We ran PBE+D3(BJ) on ordered W0.75Mo0.25S1.5Te0.5 (Pm) and found that its lowest optical phonon at the zone centre (negative if imaginary) is 27.06 cm⁻¹. When IrSi (P213) (+1% uniaxial strain along [001], other dimensions held) is calculated with CHGNet 0.3.0 (machine-learned potential), the lowest optical phonon at the zone centre (negative if imaginary) is 41.38 cm⁻¹. When PbZrO3 (lead zirconate) (Amm2) (under biaxial strain of -3% in the (100) plane) is calculated with GGA-PBEsol, the lowest optical phonon at the zone centre (negative if imaginary) is -121.5 cm⁻¹. We ran PET-MAD-S 1.6 (machine-learned potential) on Ge2BiSb3Te8 (R3m) and found that its lowest optical phonon at the zone centre (negative if imaginary) is 13.91 cm⁻¹. Experimentally, unstrained SiO2 (α-quartz, P3121) has an electronic permittivity of 2.4. We ran GGA-PBE on alpha-quartz silica (under biaxial strain of -1% in the (0001) plane) and found that its lowest optical phonon at the zone centre (negative if imaginary) is 116.3 cm⁻¹ and its mean electronic relative permittivity is 2.442. When ordered In0.5Al0.5P0.5As0.5 (R3m) is calculated with PBEsol+D3, the lowest optical phonon at the zone centre (negative if imaginary) is 57.49 cm⁻¹. When ordered Ge0.25Si0.75 (R3m) (under biaxial strain of -1% in the (0001) plane) is calculated with GFN1-xTB (tight binding), the lowest optical phonon at the zone centre (negative if imaginary) is 78.52 cm⁻¹. We ran GGA-PBE on ordered In0.5Ga0.5P0.5As0.5 (R3m) (under biaxial strain of -0.75% in the (0001) plane) and found that its lowest optical phonon at the zone centre (negative if imaginary) is 56.04 cm⁻¹. We ran GGA-PBEsol on ordered Ga0.5Al0.5P0.25Sb0.75 (Pm) (under biaxial strain of +0.75% in the (001) plane) and found that its lowest optical phonon at the zone centre (negative if imaginary) is 40.65 cm⁻¹. When cubic ZrO2 (Fm-3m) (at 8 GPa) is calculated with PET-OMAD-S (machine-learned potential), the lowest optical phonon at the zone centre (negative if imaginary) is 272.5 cm⁻¹. We ran GGA-PBE on Hf2CN (P4/mmm) (-2.4% biaxial strain in the (001) plane, other dimensions held) and found that its lowest optical phonon at the zone centre (negative if imaginary) is 158.3 cm⁻¹. When HfZrSiTa (Pm) is calculated with PET-MAD-S 1.6 (machine-learned potential), the lowest optical phonon at the zone centre (negative if imaginary) is 49.27 cm⁻¹. Measurements on unstrained BN (zincblende, F-43m) find an electronic permittivity of 4.5. We ran DFT-LDA on w-BN (P63mc) (-3% uniaxial strain along [0001]) and found that its lowest optical phonon at the zone centre (negative if imaginary) is 476.2 cm⁻¹ and its mean electronic relative permittivity is 4.547. When RuIr3O8 (R-3) is calculated with GGA-PBE, the lowest optical phonon at the zone centre (negative if imaginary) is 186.0 cm⁻¹. We ran Tersoff (force field) on zinc blende Si0.5Ge0.5 (uniaxial strain ∥ [111]: +2%) and found that its lowest optical phonon at the zone centre (negative if imaginary) is 430.0 cm⁻¹. We ran PET-OMat-S (machine-learned potential) on ordered PtGe0.5Si0.5 (Pmma) and found that its lowest optical phonon at the zone centre (negative if imaginary) is 39.72 cm⁻¹.